Computed values

LDA run on Mg2BrI3 (Pm), +3% uniaxial strain along [010] finished: strain energy = 3.769 meV/atom, σ (uniaxial, tension positive) = 1.276 GPa
HSE06 run on ordered Cs₁.₅Li₁.₅P (R3̄m), in the Cs₃Li₃As₂ lattice finished: calculated band gap = 1.7 eV